Computed values

With HSE06, we obtain for the (100) surface of GaAlAsSb (space group Pmm2) (10.5 Å film) a calculated minimum vertical band gap of 1.359 eV.

Calculations on a (11$\bar{2}$0)-oriented Sn$_{2}$Ge$_{3}$C surface (space group P3m1) (3.9 Å film) with HSE06 yield a calculated minimum vertical band gap of 1.087 eV.

Calculations on a free-standing 2D crystal of HgB$_{2}$C$_{8}$N$_{8}$ (space group P$\bar{3}$m1) (1 layer) with rVV10 yield a calculated minimum vertical band gap of 4.531 eV.

With HSE06, we obtain for a (001)-oriented Y$_{2}$MgTe$_{4}$ surface (space group C2/m) (13.1 Å film) a calculated minimum vertical band gap of 0.710 eV.